Computed values

amorphous InGaZnO4 of low density (5.53 g/cm³), Zn atom (neighbours O at 1.96, 1.97, 2.02 and 2.09 Å; nearest metal Ga at 3.11 Å), defect-free, quenched sample 7 | r2SCAN (remark: not checked against measurements; a learned potential made the glass) | Zn 1s binding energy shift in the initial-state approximation, relative to the Zn mean in the pristine film: 0.08 eV